First-principles data

* alpha-quartz SiO2 (P3221, trigonal), Ge–F complex (Ge_Si–F_O), charge +1, atom: Ge with 3 O at 1.69 to 1.70 Å and 1 F at 1.95 Å, part of the defect: r2SCAN ΔSCF (remark: such values missed their lab check) ΔE_B(Ge 2p) relative to Ge_Si (q = 0) 2.09 eV, initial-state contribution to the Ge 2p core-level shift relative to substitutional Ge on the Si site in charge state 0 2.13 eV, final-state relaxation contribution to the Ge 2p BE shift (reference: Ge on the Si sublattice at charge 0) -0.04 eV
* B1 MgO, P interstitial defect: r2SCAN (remark: the spin is unsure; a lower state may be missing) number of singly occupied orbitals in the +5 charge state 0.0, number of singly occupied orbitals in the +3 charge state 0.0, number of singly occupied orbitals in the +1 charge state 0.0, number of singly occupied orbitals in the 0 charge state 1, number of singly occupied orbitals in the -1 charge state 0.0
* Zr (P63/mmc, hexagonal), edge-character basal-slip ⟨a⟩ dislocation, 1/3⟨11-20⟩(0001) slip system, line direction ξ = ⟨1-100⟩, dipole supercell with cores 27 Å apart: PBEsol (remark: not checked against measurements) E/L (core + elastic) 0.576 eV/Å, coefficient of ln(R/r_c) in the elastic energy per unit length 0.222 eV/Å, excess volume per unit length, ΔV/L -0.5 Å³/Å
* dipolar dissociation (DD) channel e⁻ + SiCl(OSiH3) → [SiH3O]⁻ + [SiCl]⁺ + e⁻ (gas phase): B2GP-PLYP-D3(BJ)//ωB97X-D3(BJ) (remark: not checked against measurements) thermochemical reaction threshold ΔE(0 K) 9.60 eV
* anatase TiO2, Ti-site Ni: r2SCAN μ_Ni in the PAW sphere at defect charge state q = -1 0.84 μB, μ_Ni in the PAW sphere at defect charge state q = -2 1.63 μB
* the gas-phase dissociation Mo(NtBu)(OH)2⁻ → Mo(NtBu)(OH)⁻ + OH: ωB97M-V//ωB97X-D3(BJ) (remark: not checked against measurements) ΔE of dissociation at 0 K 4.22 eV
* a-Al2O3/a-SiO2 stack, Al atom (bonded to 4 O at 1.71 to 1.81 Å; 3.6 Å from the defect's centre; 0.3 Å into the amorphous Al2O3 from the interface) at interstitial H (charge -1; 1.5 Å into the amorphous Al2O3 from the interface) in a stack: HSE06 ΔSCF (remark: atoms' shifts narrowly missed their lab check; one small model of the interface; the frozen core made Al's shifts 12% off in test molecules) E_B − ⟨E_B⟩ for Al 2p (average taken inside the amorphous Al2O3 without the defect) -0.54 eV
* dissociation of SiH(OH)3 into Si(OH)3 and H in the gas phase: PBE0-D3(BJ)//ωB97X-D3(BJ) (remark: not checked against measurements) bond dissociation energy at 0 K 3.90 eV
* gas-phase dissociation SiMe2(CF3)⁺ → SiMe2⁺ + CF3: ωB97M-V//ωB97X-D3(BJ) (remark: not checked against measurements) ΔE of dissociation at 0 K 3.26 eV
* SiH3OO⁺ → O2⁺ + SiH3 (gas phase), parent molecule: silylperoxyl radical: ωB97M-V//ωB97X-D3(BJ) (remark: not checked against measurements; the ion is at best metastable) ΔE of dissociation at 0 K 4.94 eV
* wurtzite GaN (P63mc, hexagonal), Ta interstitial defect, energetically preferred configuration in each charge state: r2SCAN (remark: the same atoms are lower as another defect; not checked against measurements) lowest eigenvalue of the elastic dipole tensor in charge state +2, with the Fermi level at the VBM (positive for lattice expansion) 23.8 eV, middle principal elastic dipole moment at charge +2, Fermi level at VBM (sign convention: positive expands the crystal) 29.9 eV, highest principal component of the elastic dipole tensor, P_max (charge state +2, Fermi level at the valence band maximum, positive for expansion of the host) 32.4 eV
* As DB with one Al, one Ga and one In back bond near the Al2O3/As-terminated In0.5Ga0.5As(001) interface, 1.0 Å into the In0.5Ga0.5As from interface 2, the lower As-terminated (001) face of In0.5Ga0.5As against Al2O3, total charge 0, reaction: As-H → bare As + H in a nearby bond: r2SCAN + harmonic transition-state theory (remark: one path at one site in one model; the bonds that change differ from those named; the products have a lower arrangement; only H's modes are counted; no tunnelling; not checked against measurements) kinetic isotope effect on the reverse rate constant, k_H/k_D, at 125 °C 2.7, kinetic isotope effect on the reverse rate constant, k_H/k_D, at 400 °C 1.9